Computed values

formula; space group; case; functional; result
AlCrO3; R-3; at 300 K; r2SCAN+U; "50% thermal conductivity accumulation frequency 124 cm^-1; 90% thermal conductivity accumulation frequency 304 cm^-1"
AuCuSn; I4/mmm; -; r2SCAN; "temperature coefficient of resistance (TCR) at 300 K 0.34 % per K; resistivity ρ at T = 77 K 2.4 μΩ·cm; resistivity of a 8 nm nanowire along the most favorable of the three axes at 300 K 21 μΩ·cm; current-weighted carrier mean free path ℓ (300 K) 11 nm; transport relaxation time τtr (Drude model, 300 K) 8.4 fs; electronic thermal conductivity from the Wiedemann–Franz law at 300 K 68 W/(m·K)"